We ran DFT (PBEsol) on Ta substituting for Ti in TiAu2 (I4/mmm) (11.1% Ta) and found that its a is 3.417 angstrom, its cell length c is 8.474 angstrom, its average distance from the dopant site to its 10 nearest neighbors is 2.813 angstrom and its relative change in mean atomic volume is 0.431 %. We ran DFT-LDA on a (110) film of zinc germanium arsenide (ZnGeAs₂) (about 8 Å thick) and found that its a is 6.812 angstrom, its unit-cell edge length b is 6.812 angstrom, its ⟨dNN⟩ is 2.383 angstrom and its vertical distance between the top and bottom atoms is 6.648 angstrom. When CuPt-ordered InGaAs2 (R3m) is calculated with DFT (PBEsol), the a is 4.154 angstrom, the cell length c is 20.44 angstrom, the mass per unit volume is 5.453 g cm⁻³, the ⟨dNN⟩ is 2.500 angstrom and the average distance d_avg from In to the 4 nearest atoms is 2.600 angstrom. We ran DFT (PBE) on the point defect Cd_Ag in silver copper sulfide (AgCuS) (Pnma, orthorhombic) (1 in 8) and found that its a is 8.762 angstrom, its unit-cell edge length b is 3.975 angstrom, its cell length c is 6.704 angstrom, its average distance from the dopant site to its 2 nearest neighbors is 2.665 angstrom and its relative change in mean atomic volume is 4.745 %.